1. Sr3(BO3)P (P63/mmc), gap: HSE06, wavelength: 589, thickness: 500: r²SCAN with independent particles and HSE06's gap, at 589 nm refractive index n at 589 nm (below the direct band gap) 2.24, birefringence at 589 nm (if below the direct band gap) 0.111
2. orthorhombic Ga8Pt2Co3 (Cmmm): PBEsol volume per atom 14.8 Å³/atom
3. KPt2Te3 (R-3m), (0001) surface, slab: large: r2SCAN OH adsorption energy (r2SCAN) 1.26 eV, OOH adsorption energy (r2SCAN) 4.49 eV, adsorption energy of OH relative to that of OOH at the r²SCAN level -3.223 eV
4. SrPdAl6 (P4/mmm), (211) surface: r2SCAN work function 3.51 eV
5. orthorhombic NiSc3Si2 (Pnma): r2SCAN ρ 3.82 g/cm³, formation energy with respect to competing phases 28 meV/atom, cohesive energy 5.14 eV/atom, N(EF) 0.52 per eV per atom
6. BaNb7O9 (P4/mmm): r2SCAN γ (most stable face and termination) 0.87 J/m^2, electron work function for the energetically most favorable surface orientation and termination 3.01 eV
7. rhombohedral ordered Ga0.5Al0.5P (R3m): r²SCAN+rVV10 incompressibility 91 GPa
8. rhombohedral Nb3TiC4 (R-3m): r2SCAN volume per atom 11.0 Å³/atom